With DFT-HSE06, we obtain for the (100) surface of YbCuAs2 (P4/nmm) (7.8 Å film) a work function of 4.58 eV. With r2SCAN+SOC, we obtain for the (100) surface plane of ordered Sc0.4In0.4Ga0.2N (#12) (4.6 Å thick film) (remark: doubtful) a work function of 4.85 eV. With rev-vdW-DF2, we obtain for the (100) surface plane of ZrCuSi2 (#129) (3.7 Å thick film) a work function of 4.85 eV. Calculations on the (110) surface plane of ordered CoGa0.5Al0.5 (#225) (6.0 Å thick film) with DFT-PBEsol yield a work function of 4.91 eV. Calculations on the (100) surface plane of ScAsTe (#129) (7.8 Å thick film) with DFT-PBEsol yield a work function of 4.79 eV. Calculations on the (100) surface plane of CoPd3Ni4 (#139) (7.4 Å thick film) with HISS (remark: doubtful: the cells may be in different spin or electronic states, so their differences needn't come from the stated change) yield a work function of 4.78 eV. With DFT-r2SCAN, we obtain for the (11-20) surface of GaAl5 (P-6m2) (5.7 Å film) (remark: doubtful) a work function of 4.03 eV. With DFT-r2SCAN, we obtain for the (001) surface plane of VMo2 (#139) (13.8 Å thick film) a work function of 3.94 eV. With TPSS, we obtain for a 2D slab of GeSb2SeTe3 (#6) (2-layer-thick film) (remark: doubtful) a work function of 5.32 eV. Calculations on the (110) surface plane of NiAu4 (#87) (8.9 Å thick film) with DFT-r2SCAN yield a work function of 5.12 eV. With DFT (LDA), we obtain for the (11-20) surface plane of IrCu3 (#166) (3.9 Å thick film) a work function of 4.69 eV. With DFT (LDA), we obtain for the (110) surface plane of NbMo8 (#139) (6.7 Å thick film) a work function of 4.63 eV. Calculations on the (110) surface plane of Ta2Ni3 (#129) (6.6 Å thick film) with DFT-HSE06 yield a work function of 4.66 eV. Calculations on the (110) surface plane of WAgCu (#107) (13.5 Å thick film) with HSE12 yield a work function of 4.28 eV. With DFT-PBEsol, we obtain for the (10-10) surface plane of WTi2O6 (#162) (8.6 Å thick film) a work function of 3.32 eV. Calculations on a thin (001)-oriented layer of BaMgAg (around 9 Å in thickness, indices relative to the ordered structure's axes, outermost Ba exchanged for Ca) with DFT-r2SCAN yield a work function of 2.81 eV. With vdW-DF-cx, we obtain for the (001) surface plane of NbSi (#198) (10.0 Å thick film) a work function of 4.17 eV. With DFT-r2SCAN, we obtain for the (100) surface plane of Mg3Si2 (#96) (5.2 Å thick film) a work function of 3.83 eV. Calculations on the (110) surface of HfAlC2 (P4/mmm) (13.5 Å film) with MGGAC yield a work function of 4.46 eV. Calculations on the (010) surface plane of Sc6Sb3AsSe2 (#12) (11.8 Å thick film) with DFT-PBEsol yield a work function of 3.79 eV. With DFT-HSE06, we obtain for the (100) surface plane of RhPt2Cu8 (#12) (12.7 Å thick film) a work function of 5.04 eV. Calculations on the (110) surface plane of TaMnRuGa (#216) (8.5 Å thick film) with DFT-PBEsol yield a work function of 4.70 eV. Calculations on the (0001) surface plane of Rh2Pd (#164) (6.6 Å thick film) with TASK yield a work function of 4.70 eV. With HISS, we obtain for the (001) surface plane of Ag4Cu3 (#12) (15.1 Å thick film) a work function of 4.05 eV.